| formula | system | functional | remark | result |
|---|---|---|---|---|
| amorphous In-Ga oxide (In:Ga = 1:2) | Ga atom (with a share of the trapped electrons; neighbours O at 1.87, 1.97 and 1.99 Å; nearest metal Ga at 2.67 Å; 1.71 Å from the defect) at an O vacancy (charge 0; the missing O was bonded to 3 Ga; nearest metals Ga at 1.6 Å, Ga at 1.7 Å, Ga at 2.3 Å, Ga at 2.9 Å and Ga at 3.1 Å) | LAK ΔSCF on r2SCAN geometries | not checked against measurements; a learned potential made the glass | ΔBE(Ga 2p) relative to the Ga mean in the defect-free film -0.26 eV |
| aluminum (111) (clean starting surface, added oxygen coverage 10.9 nm⁻²) | recoil ejection of Al from the surface, outward kick perpendicular to the surface on the Al atom (9 Al-Al plus 3 Al-O surface bonds, 0.68 Å below the top atom), 0.83 nm² supercell at 0 K, one trajectory after 9.519 eV recoil | r2SCAN molecular dynamics | - | E_kin,⊥ of the Al atom at 55.05 fs 2.41 eV; E_kin,⊥ of the Al atom at 66.6 fs 1.73 eV; E_kin,⊥ of the Al atom at 83.52 fs 1.04 eV; E_kin,⊥ of the Al atom at 104.52 fs 0.81 eV |